Calculated properties

r2SCAN+rVV10 run on HfF4 (100) surface, ligand transfer F* + SOCl2 → Cl* + SOFCl, which hands Cl to a top Hf atom (originally bonded to 6 F), lateral cell area of 1.52 nm² finished: r(Cl-Hf) at the TS, bond formed = 2.42 Å, r(S-F) at the TS, bond formed = 2.30 Å, r(S-Cl) at the TS, bond broken = 3.15 Å, r(F-Hf) at the TS, bond broken = 2.00 Å, lower bound on ν‡, the imaginary frequency at the saddle point = 184 cm-1